Compound  Space group  Case  Method  Remark  Result
Ti2N  P42/mnm  interstitial O, most stable site, O next to 6 Ti and 2 N  DFT (r2SCAN)  -  d_min(O-Ti) 1.98 angstrom; d_min(O-N) 2.54 angstrom; separation of the oxygen atom from the closest ideal O-neighboring titanium lattice site 1.78 angstrom
C on Si's site with added H near the interface of SiO2 on the polar faces of 4H-SiC  -  0.8 Å into the 4H-SiC from interface 1, the Si face, (0001), of 4H-SiC against SiO2  hybrid DFT (HSE06)  one site in one model; not checked against measurements  binding energy with respect to atomic H (positive = exothermic binding), q = -1 → -1 3.78 eV; BE w.r.t. free H atom (positive = bound, E_F at 4H-SiC CB edge) 3.61 eV